{"formula": "Ga3MgSr2Ge4", "sg": "P-4m2", "xc": "DFT-r2SCAN", "shortest Ga–Ge bond length [angstrom]": 2.53, "shortest Mg–Ge bond length [angstrom]": 2.71, "shortest Sr–Ge bond length [angstrom]": 3.37}
{"formula": "CuMg2Ca2", "sg": "Cmc2_1", "xc": "DFT-r2SCAN", "ρλ along the worst axis [×10⁻¹⁶ Ω m²]": 29.2}
{"formula": "Al6MnSi2", "sg": "P-62m", "xc": "DFT-r2SCAN", "remark": "metallic, and in good metals electrons carry most of the heat", "bulk/shear modulus ratio": 1.77, "longitudinal sound velocity vL [km s⁻¹]": 7.02, "S-wave velocity VS [km s⁻¹]": 3.98, "Debye-averaged speed of sound [km s⁻¹]": 4.43, "θD [K]": 530, "minimum lattice thermal conductivity κ_min [W/m-K]": 1.3}
{"formula": "UTlSe3", "sg": "C2/m", "xc": "r2SCAN+rVV10", "Tl 6s orbital occupancy per atom": 1.9, "occupied Tl 6s band center relative to the valence band maximum [eV]": -4.49, "Tl 6p orbital occupancy per atom": 0.9, "U 6d orbital occupancy per atom": 2.6, "U 5f orbital occupancy per atom": 2.8, "occupied U 5f band center relative to the valence band maximum [eV]": -1.15}
{"formula": "MoKCs2Br6", "sg": "Fm-3m", "xc": "DFT-HSE06", "theoretical energy band gap [eV]": 3.46}
{"formula": "InTi4C3", "sg": "P6_3/mmc", "xc": "DFT-r2SCAN", "average QTAIM atomic volume of Ti [Å³]": 9.0, "average QTAIM atomic volume of In [Å³]": 25.6, "average QTAIM atomic volume of C [Å³]": 13.1}
{"formula": "Mn2AgCs3Br8", "sg": "P-3m1", "xc": "r2SCAN+U+rVV10", "mean atomic volume [Å³/atom]": 36.0}
{"formula": "Ni7Cr", "sg": "Fm-3m", "xc": "DFT-r2SCAN", "average QTAIM atomic volume of Cr [Å³]": 9.6, "average QTAIM atomic volume of Ni [Å³]": 11.0}
{"formula": "Cu4Mg2Sr3", "sg": "C2/m", "xc": "DFT-r2SCAN", "principal component of the electric field gradient at the magnesium site [×10²¹ V/m²]": 2.07, "quadrupole asymmetry parameter for magnesium": 0.23, "size of the Mg NMR quadrupolar coupling CQ [MHz]": 9.98, "highest NQR transition frequency for Mg [MHz]": 2.96}
{"formula": "Ru4TaZr5", "sg": "P4/mmm", "xc": "DFT-r2SCAN", "average Zr Bader charge [e]": 1.42, "average Ta Bader charge [e]": -0.83, "average Ru Bader charge [e]": -1.57}
{"formula": "AgLaBaS3", "sg": "Pnma", "xc": "r2SCAN+rVV10", "electron effective mass [m0]": 1.10}
{"formula": "MgPdPtAl", "sg": "F-43m", "xc": "DFT-r2SCAN", "enthalpy of formation [eV per atom]": -0.93}
{"formula": "neptunium sesquisulfide", "sg": "Pnma", "xc": "DFT-r2SCAN", "unscreened plasma frequency [eV]": 0.20, "rms Fermi velocity ⟨v_F²⟩^(1/2) [×10⁵ m/s]": 1.20, "minimum plasma frequency [eV]": 0.15, "Drude plasma energy (maximum over directions) [eV]": 0.26, "ρ0λ along the best axis [×10⁻¹⁶ Ω m²]": 965, "current spin polarisation P [%]": 57}
{"formula": "SnNi2Dy6", "sg": "Immm", "xc": "DFT-r2SCAN", "volume-specific absorption cross-section σ_abs/V of a small sphere in H₂O (400–700 nm) [μm²/μm³]": 18, "volume-specific absorption cross-section σ_abs/V of a small sphere in H₂O (700–1350 nm) [μm²/μm³]": 5.7}
{"formula": "BiCm3Sn4O14", "sg": "R-3m", "xc": "DFT-HSE06", "theoretical energy band gap [eV]": 3.84}
{"formula": "Mg2ScCSb", "sg": "P4/mmm", "case": "121Sb Mössbauer spectrum", "xc": "DFT-r2SCAN", "Sb isomer shift relative to InSb [mm/s]": 1.31, "e²qQ for Sb [mm/s]": 1.45, "principal component of the electric field gradient at the antimony site [×10²¹ V/m²]": -3.30, "quadrupole asymmetry parameter for antimony": 0.00}